{"compound": "Ta(CH₃)* + H* → Ta* + CH₄* on an Al-terminated Al₃Ta(110) slab", "method": "RPBE//rev-vdW-DF2", "remark": "the saddle is only one stage's, and another may be higher; a lower minimum lies just before the saddle; DFT didn't follow the whole path", "activation barrier from reactants adsorbed at infinite separation [eV]": 0.39}
{"compound": "Ir(111) surface with a 1/4 ML (2×2) oxygen overlayer in fcc hollow sites", "system": "C atom (in CH3Ga; bonded to 3 H and Ga) of reacted GaMe3 (split into CH3Ga (on Ir) and 2 × CH3 (on Ir)), coverage 0.98 per nm²", "method": "PBEsol ΔSCF on r2SCAN+rVV10 geometries", "remark": "not checked against measurements; other products may be lower", "C 1s core-electron binding energy shift (ΔCEBE) from C attached to 3 H and one Ga in gaseous Me3Ga, with the substrate's pre-adsorption work function φ added [eV]": -0.15}
{"compound": "clean Cu(111)", "system": "pentakis(dimethylamido)tantalum adsorbed on a full inhibitor layer of acetylacetone (enol) (bound by Hacac → C5H7O2* + ½ H2; 2.7 per nm²), 1.48 nm² cell", "method": "transition-state theory on optB88-vdW//r2SCAN+rVV10", "remark": "not checked against measurements; with estimated vibrations", "lg(k_des/s⁻¹), molecular desorption, T = 150 °C": 10.5, "lg(k_des/s⁻¹), molecular desorption, T = 250 °C": 12.2}
{"compound": "clean (110) InP", "system": "reaction P2(g) → P2* (adsorption of a growth species), 1.47 nm² cell", "method": "HSE06-D3(BJ)//r2SCAN+rVV10", "remark": "its k-points omit Γ, so the gap may be too wide", "calculated gap of the thin slab with its surface states (before adsorption) [eV]": 2.37, "highest occupied level of the slab (before adsorption, relative to vacuum) [eV]": -5.83, "lowest unoccupied level of the slab (before adsorption, relative to vacuum) [eV]": -3.46, "calculated gap of the thin slab with its surface states (with the molecule adsorbed) [eV]": 2.07, "highest occupied level of the slab (with the molecule adsorbed, relative to vacuum) [eV]": -5.88, "lowest unoccupied level of the slab (with the molecule adsorbed, relative to vacuum) [eV]": -3.81}
{"compound": "bare Mo(110)", "system": "O atom (bonded to C, and to 2 Mo of the surface) of intact adsorbed CO, coverage 0.89 per nm²", "method": "r2SCAN+rVV10", "d(O–C) [Å]": 1.27, "shortest O–Mo_surf bond distance [Å]": 2.29, "maximum bond length r_max(O–Mo_surf) [Å]": 2.37, "height h above the top non-H atom of the adsorbate-free slab [Å]": 1.9}
{"compound": "molybdenite (MoS₂)", "space_group": "P6₃/mmc", "system": "nitrogen–tantalum complex (N_S–Ta_Mo), 2H polytype, at the measured lattice, charge 0, Cs symmetry, local vibrational mode: the 2nd highest of 4", "method": "HSE06 hybrid DFT", "harmonic vibrational frequency [cm^-1]": 620}
{"compound": "amorphous Al₂O₃ film surface with an areal OH density of 7.2/nm²", "system": "reaction O-H* + HfCp(OMe)3 → O-Hf(OMe)3* + CpH (HfCp(OMe)3 = (cyclopentadienyl)trimethoxohafnium), 1.11 nm² cell", "method": "r2SCAN+rVV10", "remark": "this method missed its lab check on barriers; a higher saddle may lie on the way; a lower path may exist; crowded by its periodic images; one patch of a glass that a learned potential made; other bonds change too; the slab has a lower form", "energy barrier with respect to the adsorbed state [eV]": 1.05, "transition-state energy relative to the separated reactants [eV]": -0.98}
{"compound": "amorphous InGaZnO_x (In/Ga/Zn molar ratio 2/1/1)", "system": "O atom (bonded to 2 In and 2 Zn; 2.74 Å from the defect) at an O vacancy (charge +2; the missing O was bonded to 2 In and 1 Zn; nearest metals In at 2.2 Å, Zn at 2.4 Å, In at 2.4 Å, In at 3.1 Å and Zn at 3.2 Å)", "method": "r2SCAN meta-GGA", "remark": "not checked against measurements; a learned potential made the glass; without the cell's charged background, about 0.2 eV higher per unit of positive charge; with the core hole its sign may differ", "initial-state O 1s core-level binding energy shift relative to the O average in the defect-free film [eV]": 0.40, "initial-state O 1s core-level shift (CLS) from the same atom's binding energy in the pristine structure [eV]": -0.08}
{"compound": "dissociative (e,2e) reaction of gas-phase OsH₃ leading to neutral OsH₂ and the H⁺ ion", "method": "CCSD(T)//ωB97X-D3(BJ)", "remark": "not checked against measurements", "thermochemical threshold E_th(0 K) [eV]": 16.59}
{"compound": "amorphous Ga-Zn-O with Ga:Zn = 2:1", "system": "O atom (neighbours Ga at 1.83 Å (which has 4 O), Ga at 1.86 Å (4 O), Ga at 1.89 Å (4 O)), defect-free, quenched sample 2", "method": "r2SCAN meta-GGA", "remark": "not checked against measurements; a learned potential made the glass", "initial-state O 1s core-level binding energy shift relative to the O average in the defect-free film [eV]": 0.23}
{"compound": "Si(110) covered with hydrogen except at the reacting site", "system": "band of the Si-H stretch of SiH bonded to Ge and two Si (one mode per cell) at the reacting site after the step SiH4(g) → SiH3* + H* (at two bonded surface atoms (bare Ge and bare Ge)), 1.3 nm² cell", "method": "DFT (PBEsol)", "remark": "the product may have lower forms", "average length of the stretching bonds [Å]": 1.508}
{"compound": "one H sitting in an O vacancy of amorphous In-Zn oxide having In:Zn = 1:3", "system": "charge +1, with H bonded to Zn at 1.61 Å, Zn at 1.66 Å, and 2.66 Å from the nearest O", "method": "r2SCAN meta-GGA", "remark": "a learned potential made the glass; this method's wavenumbers just missed their lab check", "highest hydrogen mode frequency, harmonic [cm^-1]": 1878, "Bader charge of H [e]": -0.44}